We ran PBE0-D3(BJ)/SMD//B3LYP-D4 on the aqueous cleavage of the Si-H bond of SiHF2-H by water (3 further explicit waters, in pure water, an alternative to the lowest path found, associative path) (remark: this method missed its lab check; rough, as a constrained structure stands in for a saddle) and found that its Gibbs free energy barrier at 25 °C (largest rise from the reactants or any preceding minimum) is 58.5 kJ/mol.